Calculated properties

With ωB97M-V/SMD//B3LYP-D4, we obtain for the second transition state in the aqueous oxidation of the Si-Sn bond of SiH2(OH)-SnH3 (a cluster model of SiGeSn) by peracetic acid (3 further explicit waters, etchant at 1 mol/L, multistep oxidation; at this point: Sn-O forms, Si-Sn breaks, O-O breaks and H transfer) a Si(central)–Sn(leaving) Wiberg index of 0.83, a net atomic charge of the silicon centre from intrinsic atomic orbitals of 0.90 e and an intrinsic atomic orbital (IAO) charge of the departing tin of 0.39 e.